{"compound": "TlMnZrTe₃", "space_group": "#63", "method": "r2SCAN+rVV10", "heat of formation [eV per atom]": -0.73}
{"compound": "Rb2USe3", "space_group": "C2/m", "method": "r2SCAN+rVV10", "heat of formation [eV per atom]": -1.57}
{"compound": "Ba₂Cu₃Al₅", "space_group": "#72", "method": "r²SCAN", "heat of formation [eV per atom]": -0.19}
{"compound": "C5H6ClN3O", "space_group": "P21/c", "method": "r2SCAN+rVV10", "heat of formation [eV per atom]": -0.23}
{"compound": "RbYSnTe₃", "space_group": "#11", "method": "r2SCAN+rVV10", "heat of formation [eV per atom]": -1.18}
{"compound": "CaMnGeO₄", "space_group": "#62", "method": "r2SCAN+U", "heat of formation [eV per atom]": -2.46}
{"compound": "CaAg₂CoF₆", "space_group": "#14", "method": "r2SCAN+U", "heat of formation [eV per atom]": -2.42}
{"compound": "TlBa₂CuHgO₅", "space_group": "#107", "method": "r2SCAN+U", "heat of formation [eV per atom]": -1.60}
{"compound": "Sc₆Ni₂Rh", "space_group": "#71", "method": "r²SCAN", "heat of formation [eV per atom]": -0.46}
{"compound": "RbTlCuBr4", "space_group": "P21", "method": "r2SCAN+U+rVV10", "heat of formation [eV per atom]": -1.01}
{"compound": "Na₂PdBr₆", "space_group": "#14", "method": "r2SCAN+rVV10", "heat of formation [eV per atom]": -0.97}
{"compound": "Zn₁₇Al₂", "space_group": "#166", "method": "r²SCAN", "heat of formation [eV per atom]": 0.11}
{"compound": "ordered CsI₀.₇₅Cl₀.₂₅", "space_group": "#65", "method": "r2SCAN+rVV10", "heat of formation [eV per atom]": -1.88}
{"compound": "La2Pd2AsPO2", "space_group": "P4mm", "method": "r²SCAN", "heat of formation [eV per atom]": -2.08}
{"compound": "Ca3Zn9Si2", "space_group": "Immm", "method": "r²SCAN", "heat of formation [eV per atom]": -0.23}
{"compound": "C₆H₆O₃", "space_group": "#2", "method": "r2SCAN+rVV10", "heat of formation [eV per atom]": -0.38}
{"compound": "K₃GaBi₂", "space_group": "#72", "method": "r2SCAN+rVV10", "heat of formation [eV per atom]": -0.43}
{"compound": "Cu₃Co₄O₁₂", "space_group": "#204", "method": "r2SCAN+U", "heat of formation [eV per atom]": -0.77}
{"compound": "Y₄FeGa₁₂", "space_group": "#229", "method": "r²SCAN", "heat of formation [eV per atom]": -0.55}
{"compound": "Ca₂MgPt₂", "space_group": "#71", "method": "r²SCAN", "heat of formation [eV per atom]": -0.94}
{"compound": "BaRhAgSb₂", "space_group": "#129", "method": "r2SCAN+rVV10", "heat of formation [eV per atom]": -0.75}
{"compound": "CaPt4Tl", "space_group": "F-43m", "method": "r²SCAN", "heat of formation [eV per atom]": -0.66}
{"compound": "MnAu₈Al₂", "space_group": "#2", "method": "r²SCAN", "heat of formation [eV per atom]": -0.24}
{"compound": "NiNb₂Te₂O₁₀", "space_group": "#2", "method": "r2SCAN+U", "heat of formation [eV per atom]": -2.04}
{"compound": "Rb₃Sc₂TiSe₆", "space_group": "#12", "method": "r2SCAN+rVV10", "heat of formation [eV per atom]": -1.71}
{"compound": "lithium dihydrogen arsenate", "space_group": "#33", "method": "r²SCAN", "heat of formation [eV per atom]": -1.46}
{"compound": "Ag2MnGaSe4", "space_group": "I-4", "method": "r2SCAN+rVV10", "heat of formation [eV per atom]": -0.47}
{"compound": "SrAg₃Al₂", "space_group": "#63", "method": "r²SCAN", "heat of formation [eV per atom]": -0.28}
{"compound": "layered double perovskite Cs₄CuSb₂Cl₁₂", "method": "r2SCAN+rVV10", "heat of formation [eV per atom]": -1.67}
{"compound": "HfNbNiSi₂", "space_group": "#12", "method": "r²SCAN", "heat of formation [eV per atom]": -0.82}
{"compound": "Na₃InBr₄", "space_group": "#13", "method": "r2SCAN+rVV10", "heat of formation [eV per atom]": -1.50}
{"compound": "CsRhP2S7", "space_group": "C2", "method": "r2SCAN+rVV10", "heat of formation [eV per atom]": -0.62}